DFT results

Compound & Method & Remark & Result \\
\hline
hexagonal Er(0001) on hexagonal AlN(0001)A & r2SCAN+rVV10 & this method failed a lab check: work of separation & W$_{sep}$ 3.56 J m-2 \\
I4mm Pb2ZrTiO6(110) [perovskite (100)] on P4mm PbTiO3(100) & r2SCAN+rVV10 & - & W$_{sep}$ 2.31 J m-2; shortest distance across the interface 2.01 angstrom; interfacial dipole shift -0.17 eV \\
cubic GaN(110) on orthorhombic In$_4$Te$_3$(010) & r2SCAN+rVV10 & - & W$_{sep}$ 0.65 J m-2; shortest distance across the interface 2.24 angstrom; interfacial dipole shift 0.53 eV \\
P42/mnm TaO2(110) on Cmcm ZrSi2(001) & r2SCAN+rVV10 & - & W$_{sep}$ 1.43 J m-2; shortest distance across the interface 1.73 angstrom; Φ(TaO$_2$) − Φ(ZrSi$_2$) -0.74 eV \\